Calculated properties

[rev-vdW-DF2//r2SCAN+rVV10] a-Si3N4 with 4.3 NH2/nm² and 4.3 NH/nm², reaction [C5H9O2]* + Mo(CO)6 → [C5H9O2]Mo(CO)5* + CO at a full inhibitor layer of pivalic acid (bound by tBuCOOH + NH2* → C5H9O2* + NH3; 3.4 per nm²), 1.16 nm² of surface per supercell (remark: not checked against measurements; its edge-sharing tetrahedra may be unusually reactive; one patch of a glass that a learned potential made; the slab has a lower form): reaction energy to the adsorbed products, relative to the separated reactants = 1.57 eV, reaction energy including product desorption, relative to the separated reactants = 1.53 eV
[RPBE//r2SCAN+rVV10] Cl-covered Mo(110) (3.6 Cl atoms per nm² on the terrace), etch step *MoOCl2 + *Cl → MoOCl3(g) (the Mo is an adatom, and takes Cl from the terrace), periodic surface cell, 1.12 nm² in area (remark: not checked against measurements; a structure isn't fully relaxed): reaction energy with the product kept adsorbed in its lowest-energy geometry found = 0.35 eV